Calculations on KW<sub>2</sub>O<sub>6</sub> [P4/mmm, #123] with GGA-PBEsol yield a PBEsol percentage of the other modes' thermal expansion cancelled at 300 K by phonons that stiffen on expansion of 10 %.

Calculations on YNiC [P4<sub>2</sub>/mmc, #131] with GGA-PBEsol yield a PBEsol percentage of the other modes' thermal expansion cancelled at 300 K by phonons that stiffen on expansion of 2 %.